First-principles data

formula & space group & experiment & theory & remark & result \\
\hline
PbSnF8 & I-4m2 & - & HSE & - & computed smallest direct gap 4.18 eV \\
Tl2Ge2SiO5 & C2, No. 5 & - & HSE & - & formation enthalpy -1.52 eV atom⁻¹ \\
thorium tritelluride (ThTe3) & P21/m, No. 11 & density = 7.44 g/cm³ (monoclinic, X-ray) & r²SCAN+rVV10 & - & density 7.12 g/cm³; E_hull (compound itself excluded from the hull) -26 meV/atom; cohesion energy 4.57 eV atom⁻¹ \\
ThCuP2 & P4/nmm, No. 129 & - & r²SCAN & - & mean atomic volume 18.4 A^3/atom \\
Al2TeSe2 & Imm2, No. 44 & - & HSE06+D3 & - & mean atomic volume 25.6 A^3/atom \\
10^20.55 cm⁻³ Nb-doped WSe2 from growth at 1100 °C and anion share 0.7 & - & - & r²SCAN & an upper limit & log10(compensating charge concentration [cm^-3]) 12 \\
Cu on Ru(0001) at 150 °C and 100 Pa with −1% applied strain & - & - & RPBE & - & lowest ΔE for place exchange with the second layer 1.44 eV; activation energy for O + H 1.19 eV \\
LaCuP & P63/mmc, No. 194 & - & r²SCAN & - & formation enthalpy -1.13 eV atom⁻¹ \\